Calculated properties

Compound, Space group, System, Functional, Remark, Result
SrSiO3, Pm-3m, "Ir substituting for Si, 1 in 8", mBEEF, -, net spin moment of the cell 0.998 μB
Hf2GeSiO8, C2, "In substituting for Hf (site 1 of 2), 1 in 4", AM05, -, net spin moment of the cell 1 μB; largest spin moment on one atom 0.092 μB
orthorhombic MgZnSiO₄, Pmc2₁, "Li on the Mg site (LiMg), 1/4 substitution", PBEsol, -, net spin moment of the cell 1 μB; largest spin moment on one atom 0.173 μB
monoclinic KCdFCl₂, P2₁/m, "neutral K vacancy (VK), supercell size: 30 atoms", HSE06, -, net spin moment of the cell 1 μB
Ag2CdSiSSe3, Cm, "Sb substituting for Cd, 1 in 4", r2SCAN+D4, doubtful, net spin moment of the cell 0.259 μB; largest spin moment on one atom 0.089 μB
monoclinic Cr₂Si₂O₇, C2/m, "Zn on the Cr site (ZnCr), 1/6 substitution", r2SCAN, not the ground state, net spin moment of the cell 14 μB; largest spin moment on one atom 2.534 μB
tetragonal ordered Mg₀.₅Zn₀.₅SiP₂, I4̄, "Sn on the P site (SnP), 1/16 substitution", r2SCAN+D3(BJ), -, net spin moment of the cell 1 μB; largest spin moment on one atom 0.198 μB
Ba2NH, P-3m1, "S substituting for N, 1 in 9", r2SCAN, doubtful, net spin moment of the cell 0.206 μB; largest spin moment on one atom 0.003 μB
Ga2AlAs2Sb, Pm, "neutral As vacancy (site 4 of 4), 24-atom cell", r2SCAN, doubtful, net spin moment of the cell 0.480 μB; largest spin moment on one atom 0.042 μB
monoclinic NiBF₅, C2/c, "O on the F site (OF) (site 1 of 3), 1/20 substitution", r2SCAN, not the ground state, net spin moment of the cell 9 μB; largest spin moment on one atom 1.822 μB
KMnCl3, P-1, "neutral Cl vacancy (site 1 of 3), 30-atom cell", r2SCAN, -, net spin moment of the cell 1 μB; largest spin moment on one atom 4.388 μB
α-Zn₃V₂O₈, -, "W on the Zn site (W_Zn) (site 2 of 2), 1/6 substitution", mBEEF, -, net spin moment of the cell 4 μB; largest spin moment on one atom 1.300 μB
hexagonal InGaO₃, P6₃/mmc, "Co on the Ga site (CoGa), 1/8 substitution", BEEF-vdW, "doubtful: the run may have ended in a false, metastable or unconverged electronic or spin state", net spin moment of the cell 2.003 μB; largest spin moment on one atom 1.682 μB
rhombohedral ordered ZnIn₀.₅Al₁.₅O₄, R3̄m, "Cd on the In site (CdIn), 1/4 substitution", AM05, -, net spin moment of the cell 0.998 μB; largest spin moment on one atom 0.109 μB
orthorhombic SiS₂, -, "Ir on the Si site (IrSi), 1/16 substitution", LDA, -, net spin moment of the cell 1 μB; largest spin moment on one atom 0.400 μB
monoclinic ordered In₀.₃₇₅Ga₀.₆₂₅P₀.₈₇₅Sb₀.₁₂₅, Pm, "Ti on the In site (TiIn) (site 2 of 3), 1/6 substitution", r2SCAN, -, net spin moment of the cell 0.997 μB; largest spin moment on one atom 0.791 μB